trigonal Zn$_{5}$HgSe$_{3}$Te$_{3}$ [P3m1, No. 156] was studied in HSEsol, where its computed band gap equals 0.38 eV.